First-principles data

formula & space group & case & theory & remark & result \\
\hline
(010)-oriented NbRu$_2$NiAl$_2$ surface & Amm2 & 8.4-Å-thick slab & r2SCAN+rVV10 & - & surface energy σ 2.42 J/m2 \\
Ti2Te & I4/mmm & (110) surface, 12.3 Å film & r2SCAN+SOC & doubtful: it includes the strain energy of another functional's geometry & surface energy σ 1.10 J/m2 \\
Hg$_3$S$_2$Se & Cm & neutral Se vacancy, 36 atoms per supercell, pure elements as reference & MACE-MPA-0+D3(BJ) (machine-learned potential) & - & defect formation energy 1.47 eV \\
(100)-oriented Zr$_2$NiCu surface & P2$_1$/m & 9.9-Å-thick slab & GGA-PBEsol & - & electron work function 3.98 eV \\
La$_3$Cu & Imm2 & - & HSE & - & mean density of states in a window of roughly ±0.2 eV centred on E$_F$ 0.866 states/eV per atom; ⟨v$_F$⟩ 3.134 10⁵ m/s \\
ZnN$_6$ & P1 & B replacing Zn, 1 out of 4 & r²SCAN & - & total spin magnetic moment of the cell 1 Bohr magnetons; maximum site-projected spin moment 0.276 Bohr magnetons \\
ZrVAg & P4/nmm & Mo replacing vanadium, 1 out of 8 & r²SCAN & - & ΔE$_{sub}$ -0.26 eV \\
(001)-oriented VTaO$_4$ surface & P2$_1$/c & 5.0-Å-thick slab & r2SCAN+D3(BJ) & - & net magnetization 0.33 μB/atom \\
Co$_2$Ni$_2$InSb & P$\bar{6}$m2 & - & GGA-PBEsol & not the ground state & cell parameter a 4.240 Å; unit cell dimension c 5.152 Å; ρ 9.768 g cm⁻³; mean nearest-neighbor separation 2.480 Å; minimum atomic pair distance r$_{min}$ 2.448 Å \\
YSc$_2$InN$_4$ & Imma & - & GGA-PBEsol & doubtful & average high-frequency dielectric constant 10.28; directionally averaged long-wavelength refractive index 3.205 \\
CaPd2P2 & P2/m & neutral Ca vacancy, 30-atom cell, from the pure elements & GGA-PBEsol & - & defect formation energy 3.17 eV \\
La$_4$InCl$_5$ & P$\bar{1}$ & - & HSEsol & - & mean density of states in a window of roughly ±0.4 eV centred on E$_F$ 0.374 states/eV per atom \\
(100)-oriented TiTaMo$_4$ surface & Cmmm & 8.9-Å-thick slab & r²SCAN & - & electron work function 4.51 eV \\
tetragonal SiS2 & I-42d & Ru substituting for Si, 1 in 8 & GGA-PBEsol & - & median energy of optical excitations 4.847 eV \\
wurtzite BN & - & Cr replacing B, 1 out of 24 & r²SCAN & - & cell parameter a 2.586 Å; unit cell dimension c 4.234 Å; mean distance between the dopant and its 4 nearest neighbours 1.851 Å; volumetric strain based on volume per atom 3.686 % \\
cubic Laves phase YbRh$_2$ & - & Ir replacing Rh, 1 out of 16 & r²SCAN & doubtful; 4f moments left out & total spin magnetic moment of the cell 2.15 Bohr magnetons \\
(11$\bar{2}$0)-oriented Cd$_3$Hg$_2$S$_2$Te$_3$ surface & R3m & 6.6-Å-thick slab & vdW-DF2 & - & calculated minimum direct band gap 1.257 eV \\
Hf$_3$RhPd$_2$Al$_3$ & - & (10-10) film, thickness t ≈ 12 Å (ordered-cell indices) & DFT-LDA & - & mean density of states in a window of roughly ±0.2 eV centred on E$_F$ 0.782 states/eV per atom \\
FeSi & Pm$\bar{3}$m & Ag replacing Fe, doped with 12.5% silver & r²SCAN & - & spin polarization P close to the Fermi level 62.34 %; total spin magnetic moment of the cell 3.304 Bohr magnetons; maximum site-projected spin moment 0.804 Bohr magnetons \\
SnSi$_5$ & P3m1 & Ge replacing Si (site 5 of 10), 1 out of 30 & r²SCAN & - & cell parameter a 3.960 Å; unit cell dimension c 19.75 Å; mean distance between the dopant and its 4 nearest neighbours 2.440 Å; volumetric strain based on volume per atom 0.327 % \\
AgCu4F8 & C2/m & neutral Cu vacancy (site 2 of 2), 26-atom cell, from the pure elements & DFT-LDA & doubtful: it includes the strain energy of another functional's geometry & defect formation energy 1.63 eV \\
(110)-oriented InAlBP$_3$ surface & Pmn2$_1$ & 10.5-Å-thick slab & vdW-DF3-opt2 & - & ionization potential (IP) 5.07 eV \\
MgPd2Sb & Fm-3m & (110) surface, 4.6 Å film & HSE03+SOC & - & mean density of states in a window of roughly ±0.2 eV centred on E$_F$ 0.388 states/eV per atom \\
CoNiMn$_2$ & P4/mmm & - & revTPSS & - & calculated bandgap 0.00 eV \\